Computed values

With r2SCAN meta-GGA, we obtain for MnTiO4 in P21/c, #14 a TD-DFT reflectivity R at λ = 58.4 nm of 10.6 %, a TD-DFT reflectivity R at λ = 30.4 nm of 0.88 %, an attenuation length at a wavelength of 58.4 nm from time-dependent DFT of 6.6 nm and an attenuation length at a wavelength of 30.4 nm from time-dependent DFT of 14.0 nm.